[rev-vdW-DF2] Ni(PF3)4 adsorbed on Al/Ni-terminated NiAl(110) precovered with 21.9 Ni per nm², 1.64 nm² cell (remark: the program warned about an electronic state): nickel–phosphorus bond length in the adsorbate = 2.10 Å, fluorine–phosphorus bond length in the adsorbate = 1.58 Å
[rev-vdW-DF2] adsorbed Ni(PF3)4 on Ni/Si-terminated NiSi(111): nickel–phosphorus bond length in the adsorbate = 2.10 Å, fluorine–phosphorus bond length in the adsorbate = 1.58 Å